{"formula": "hexagonal Na₂S", "sg": "#194", "observed": "Na2S (Fm-3m): density = 1.86 g/cm³ (298 K), cohesive energy = 2.94 eV per atom (heats of formation)", "xc": "r²SCAN", "density [g/cm³]": 2.15, "energy above competing phases [meV/atom]": 97, "cohesive energy [eV/atom]": 2.88}
{"formula": "RbMnReCl7", "sg": "P3m1", "xc": "r2SCAN+U", "energy of formation [eV per atom]": -1.33}
{"formula": "monoclinic Ba₂(SeO₃)(SeO₄)", "sg": "#11", "xc": "r2SCANh", "computed least direct gap [eV]": 5.41, "density [g/cm³]": 5.00, "energy above competing phases [meV/atom]": 24}
{"formula": "tetragonal Lu₂Pt₆B", "sg": "#123", "xc": "r²SCAN", "density [g/cm³]": 17.65, "energy above competing phases [meV/atom]": 60, "cohesive energy [eV/atom]": 6.44, "states at Fermi level [per eV per atom]": 0.34}
{"formula": "cubic K₂RhHfO₆", "sg": "#225", "xc": "r²SCAN", "energy of formation [eV per atom]": -1.94}
{"formula": "orthorhombic NaEu₂O₃", "sg": "#71", "xc": "r²SCAN", "largest atomic moment [μB]": 6.34, "magnetisation [T]": 1.66, "size of the spin polarisation at Fermi level [%]": 100, "lead of parallel spins over the best other order [meV per magnetic atom]": 11}
{"formula": "trigonal BaGaSnH", "sg": "#156", "xc": "r²SCAN", "density [g/cm³]": 5.59, "energy above competing phases [meV/atom]": -16, "cohesive energy [eV/atom]": 3.24}
{"formula": "orthorhombic AgAl₂I₇", "sg": "#43", "case": "NM calculation", "xc": "GGA-PBE", "volume [Å³ per atom]": 74.6}
{"formula": "orthorhombic AcCoO₃", "sg": "#74", "xc": "r2SCAN+U", "volume [Å³ per atom]": 12.1}
{"formula": "rhombohedral Ti₅SnS₄", "sg": "#166", "xc": "GGA-PBE", "energy of formation [eV per atom]": -1.19}
{"formula": "orthorhombic CsHgSbSe₃", "sg": "#63", "xc": "r²SCAN", "energy of formation [eV per atom]": -0.61}
{"formula": "orthorhombic KPtTe", "sg": "#51", "xc": "r2SCAN+rVV10", "volume [Å³ per atom]": 30.9}